## transition state of the gas-phase protolysis Co(EtCp)2 + HI → Co(EtCp)I + EtCpH, quartet path; EtCpH: 1-ethylcyclopentadiene
ωB97X-D3(BJ) results
length of the breaking Co–C bond: 2.17 Å
Mayer bond order of the scissile cobalt–carbon bond: 1.24
length of the breaking H–I bond: 1.67 Å
Mayer bond order of the scissile hydrogen–iodine bond: 0.79
r_Co–I (forming bond): 3.24 Å
Mayer bond order (MBO) of the Co–I bond being formed: 0.20

## the transition state of the gas-phase ligand exchange Co(CH2CHCH2)(CO)3 + Al(C2H5)3 → Co(C2H5)(CO)3 + Al(CH2CHCH2)(C2H5)2, singlet path, step 1 of 2
ωB97X-D3(BJ) results
scissile Co–C bond distance: 2.00 Å
Mayer bond order of the reaction's scissile Co–C bond: 0.98
scissile Al–C bond distance: 1.98 Å
Mayer bond order of the reaction's scissile Al–C bond: 1.03
separation of the cobalt and carbon atoms between which the reaction forms a bond: 3.31 Å
Co-C MBO (bond formed on reaction): 0.04

## reactant complex of the gas-phase reaction CoCp2 + Si(OH)3(Si(OH)3) → Co(Si(OH)3)Cp + Si(OH)3(cyclo[CHCHCHCHCH]), doublet; second reactant: a molecular model of an oxygen vacancy, which is an Si-Si bond; surface modeled: silica
ωB97X-D3(BJ) results
scissile Co–C bond distance: 2.08 Å
Mayer bond order of the reaction's scissile Co–C bond: 2.29
scissile Si–Si bond distance: 2.33 Å
Mayer bond index of the scissile Si–Si bond: 0.89
separation of the cobalt and silicon atoms between which the reaction forms a bond: 4.48 Å
Co-Si MBO (bond formed on reaction): 0.00

## the gas-phase ligand exchange CoCp2 + Al(CH3)3 → Co(CH3)Cp + Al(CH3)2Cp
ωB97X-D3(BJ) results
Co-C distance (new bond, first product): 1.98 Å
Mayer's bond order for the new cobalt-carbon bond in the first-listed product: 1.07
net atomic charge of Co in the first product by Hirshfeld partitioning: 0.34 e
length of the newly formed Al–C bond in the second product: 2.26 Å
second-product Mayer bond order for the newly created Al–C bond: 1.88
q(Al) (Hirshfeld, second product): 0.50 e

## transition state of the gas-phase reaction CoCp2 + SiF(OSiH3)3 → CoCpF + Si(OSiH3)3(cyclo[CHCHCHCHCH]), doublet path; second reactant: a molecular model of a fluoride; surface modeled: silica
ωB97X-D3(BJ) results
remark: spin-contaminated
length of the breaking Co–C bond: 2.13 Å
Mayer bond order of the scissile cobalt–carbon bond: 1.07
length of the breaking Si–F bond: 1.68 Å
Mayer bond order of the scissile silicon–fluorine bond: 0.77
r_Co–F (forming bond): 2.00 Å
Mayer bond order (MBO) of the Co–F bond being formed: 0.27

## product complex of the gas-phase protolysis Co(EtCp)2 + N2H4 → Co(NH2NH)(EtCp) + EtCpH, doublet; EtCpH: 1-ethylcyclopentadiene
ωB97X-D3(BJ) results
scissile Co–C bond distance: 3.79 Å
Mayer bond order of the reaction's scissile Co–C bond: 0.00
scissile H–N bond distance: 2.50 Å
Mayer bond order of the reaction's scissile H–N bond: 0.00
separation of the cobalt and nitrogen atoms between which the reaction forms a bond: 1.85 Å
Co-N MBO (bond formed on reaction): 1.40